{"compound": "α-quartz SiO2(0001) with 9.7 geminal silanols/nm² and 5.6 added HCl/nm²", "system": "one impact of a neutral 25 eV Ar atom, incident along the normal, on a line that passes 1.41 Å from Cl 2.6 Å above the top and 1.92 Å from H 2.7 Å above the top, slab at 0 K", "method": "r²SCAN molecular dynamics", "remark": "not checked against measurements; one trajectory, not a mean", "exit angle of the HCl (loose before the impact) ejected from the front (from the normal) [degrees]": 51, "exit angle of the reflected Ar (from the normal) [degrees]": 21, "scattering angle of the reflected Ar (from its incident direction) [degrees]": 159}